Computed values

Within ωB97M-V//r2SCAN+rVV10 with a CCSD(T) cluster correction, the reaction H* + H* → H2(g) (recombinative desorption) with one atom from each of two neighbouring top atoms that aren't dimerised (SiH-H and SiH-H) on H-terminated Si(001)-(2×1) under +1.5% in-plane strain (cell cross-section 2.44 nm² parallel to the surface) (remark: not checked against measurements) is found to have a reaction energy ΔEr to the isolated products of 0.30 eV, a pre-desorption reaction energy (to adsorbed products) of 0.28 eV and a product desorption energy of 0.02 eV. Within HSE06-D3(BJ)//r2SCAN+rVV10, the ligand transfer F* + BCl3 → Cl* + BFCl2, which hands Cl to a top Al atom (originally bonded to 3 O and 3 F; already with 1 Cl in place of as many F) on fluorinated α-Al2O3(0001), with 15.3 F per nm² (1.37 nm² cell) (remark: not checked against measurements; a surface atom is also pulled from its site) is found to have a ΔE_rxn (separated reactants → adsorbed products, before desorption) of 1.81 eV. Within r2SCAN+rVV10//rev-vdW-DF2, bond scission in MoO(HCl)NCl₃* to give MoONCl₃* and HCl* on a β-Mo₂N(001) slab terminated by Mo and N atoms (remark: this method puts whole depositions too far uphill) is found to have a ΔE_rxn (species adsorbed separately) of -0.07 eV. Within rev-vdW-DF2, NiSi(111), Ni/Si-terminated: cyclo[CH(SiCl)CHCHCHCH]* → cyclo[CH(Si)CHCHCHCH]* + Cl* (remark: not checked against measurements) is found to have a ΔE_rxn (species adsorbed separately) of -0.59 eV. Within RPBE//rev-vdW-DF2, the reaction CH3* → CH2* + H* on Co(0001) (remark: not checked against measurements) is found to have a ΔE_rxn (species adsorbed separately) of 0.22 eV. Within RPBE//rev-vdW-DF2, the reaction SiCl3CH3* → CH3* + SiCl3* on W(110) (remark: not checked against measurements) is found to have a ΔE_rxn (species adsorbed separately) of -1.30 eV. Within r2SCAN+rVV10, the reaction Si-C + HF → Si-F + H-C of one molecule with one Si-C bond in a-SiOCN (11 at.% H, Si₄₀O₄₀N₁₈C₁₀H₁₄ supercell) (one representative 1.88 Å bond forming angles of 106°, 106° and 129° at C, with 2 O, 1 N and 1 C substituents on the attacked Si and 2 H and 2 Si on the leaving C) (remark: this method missed its lab check on reaction energies; the glass is a bond-switching model) is found to have a reaction energy relative to the gas-phase molecule and the pristine glass (negative = exothermic) of -0.47 eV. Ir(CH₂CHCH₂)(CO)₃* dissociation into Ir(CH₂CHCH₂)(CO)₂* and CO* on the Al/Ir-terminated IrAl(110) surface was studied in rev-vdW-DF2 (remark: this method puts whole depositions too far uphill), where its ΔE_rxn (species adsorbed separately) equals -0.88 eV. the surface reaction Nb(CH₃)* + H* → Nb* + CH₄* on the Si-terminated NbSi₂(101̄2) surface was studied in r2SCAN+rVV10//rev-vdW-DF2 (remark: this method puts whole depositions too far uphill; the surface itself rearranges), where its ΔE_rxn (species adsorbed separately) equals 0.22 eV. Within r2SCAN+rVV10//rev-vdW-DF2, CH₃NCH* → CH₃NC* + H* on the Al-terminated RuAl(100) surface (remark: not checked against measurements) is found to have a ΔE_rxn (species adsorbed separately) of 0.96 eV. Within optB88-vdW//r2SCAN+rVV10, the reaction Ru(tmm)(CO)3 → Ru(tmm)(CO)2* + CO (Ru(tmm)(CO)3 = tricarbonyl(trimethylenemethane)ruthenium) at a full inhibitor layer of butylamine (bound by BuNH2 → C4H11N*; 1.7 per nm²) on amorphous Si3N4 with 4.3 NH2 and 4.3 NH per nm² (1.16 nm² cell) (remark: not checked against measurements; its edge-sharing tetrahedra may be unusually reactive; one patch of a glass that a learned potential made; the reference layer relaxed to a lower form; the slab has a lower form) is found to have an energy of the adsorbed products relative to the separated reactants of 0.11 eV and a ΔEr for non-interacting reactants going to non-interacting products of 0.28 eV. Within r2SCAN+rVV10//rev-vdW-DF2, the reaction SiCl4* → SiCl3* + Cl* on Si-terminated tetragonal WSi2(112) (remark: not checked against measurements) is found to have a ΔE_rxn (species adsorbed separately) of -1.64 eV.